Task: estimate the DFT (LDA) result for cubic titanium(II) hydride (ε_[110] = +1%, uniaxial).
Answer: near-Fermi-level density of states (DOS, window half-width ≈ 0.2 eV) 0.437 states/eV per atom, average band velocity magnitude at EF 2.231 10⁵ m/s, total energy per atom referenced to zero strain -1.671 meV per atom and σ_uniaxial (tensile > 0) -1.671 GPa